Computed values

compound; space group; functional; result
La4ScMg; P4/mmm; r2SCAN; net magnetic moment μ 0.04 μ_B/atom
Au4HgP10; R3m; r2SCAN; "absorption cross section per particle volume (C_abs/V) for a small sphere immersed in water, 400 to 700 nm 6.4 μm²/μm³; absorption cross section per particle volume (C_abs/V) for a small sphere immersed in water, 700 to 1350 nm 7.7 μm²/μm³"
Ti4NiInN2; P-6m2; r2SCAN; "ρλ product along the least favorable axis 62.9 ×10⁻¹⁶ Ω m²; charge-current spin polarization Pj 2 %"
C6H20Cl2N4O4S; C2/c; HSE06; "calculated smallest valence-to-conduction band separation at the same k-point 5.78 eV; calculated electronic band gap Eg with SOC included 5.75 eV"
Ir6CuGa5; Cmmm; r2SCAN; "Bader volume averaged over Ir sites 17.7 Å³; Bader volume averaged over Cu sites 9.8 Å³; Bader volume averaged over Ga sites 9.6 Å³"
AgMnVCl6; P-31c; r²SCAN+U; "Bader volume averaged over Ag sites 19.8 Å³; Bader volume averaged over Mn sites 11.3 Å³; Bader volume averaged over V sites 9.4 Å³; Bader volume averaged over Cl sites 27.6 Å³"
TiV2Pt; P42/mmc; r2SCAN; "real part of the dielectric function at 633 nm -10; imaginary part of the dielectric function at 633 nm 33"
K3Rh2IrO6; C2/m; r2SCAN; SOC-corrected cohesive energy 4.28 eV/atom
Cu5(NH3)4(CN)6; P21/c; r²SCAN+rVV10; "number of electrons in occupied 1s states per H atom 0.5; H 1s-band center vs. VBM (occupied states) -8.06 eV"
NaC2O3N2H3; P21/m; r2SCAN; "number of electrons in occupied 2p states per C atom 2.8; C 2p-band center vs. VBM (occupied states) -5.87 eV; number of electrons in occupied 2p states per O atom 4.6; O 2p-band center vs. VBM (occupied states) -4.26 eV; number of electrons in occupied 2p states per N atom 2.7; N 2p-band center vs. VBM (occupied states) -6.05 eV"
BaPt3Au2; P6/mmm; r2SCAN; formation energy -0.56 eV/atom
Hf4Ni3Cu; Pmm2; r2SCAN; "Bader volume averaged over Hf sites 14.5 Å³; Bader volume averaged over Ni sites 18.0 Å³; Bader volume averaged over Cu sites 17.9 Å³"